| Compound | Space group | Case | Functional | Work function [eV] | lab value |
|---|---|---|---|---|---|
| AlGaDy | #194 | (11-24)-oriented surface | r2SCAN | 3.65 | - |
| PtPd2 | #164 | (0001)-oriented surface | r2SCAN+rVV10 | 5.28 | - |
| NbPTe | Immm | (011) surface | r2SCAN+rVV10 | 5.05 | - |
| Ru4PrB4 | #86 | (310)-oriented surface | r2SCAN | 4.16 | - |
| Ti4ScC4O | #84 | (100)-oriented surface | r2SCAN | 2.70 | - |
| Nb2InO6 | #136 | (110)-oriented surface | r2SCAN | 4.54 | - |
| Pt2Tc | #164 | (0001)-oriented surface | r2SCAN+rVV10 | 5.05 | - |
| Sm2RhAg | Fm-3m | (211) surface | r2SCAN | 3.08 | - |
| Y5Si2Sb2 | Cmce | (100) surface | r2SCAN | 4.15 | - |
| Ag (metallic silver) | #225 | (211)-oriented surface | r2SCAN | 4.19 | Ag (Fm-3m): work function = 4.74 eV |
| Be13Pd2Li3 | #187 | (11-20)-oriented surface | PBEsol | 3.82 | - |
| ruarsite (RuAsS) | P21/c | (001) surface | r2SCAN | 5.00 | - |